Computed values

non-crystalline In–Ga–Zn oxide with [In]:[Ga]:[Zn] = 2:2:1, O atom (bonded to 3 In and 1 Zn; 2.90 Å from the defect) at interstitial H (charge -1; as a hydroxyl; nearest metals Zn at 2.5 Å, In at 2.7 Å, Zn at 2.7 Å, In at 3.0 Å and Ga at 3.1 Å) by r²SCAN (remark: not checked against measurements; a learned potential made the glass; metals trap two of the electrons, and in HSE06 such forms are almost never as stable as charge +1; without the cell's charged background, about 0.2 eV higher per unit of positive charge; with the core hole its sign may differ) → initial-state ΔBE(O 1s) vs. the O mean in the defect-free film 0.28 eV, O 1s binding energy shift without final-state effects, relative to the same atom in the absence of the defect -0.05 eV
an isolated pair of neutral N and I atoms, lowest electronic state found by scalar-relativistic r2SCAN → HOMO level at 1.8 Å separation -6.31 eV, HOMO level at 2 Å separation -6.78 eV